Calculated properties

HSE12s gives N1 Sn1 Zr2 (R3m, #160) (keeping the Ti₂SnN lattice) a calculated Eg of 0.00 eV.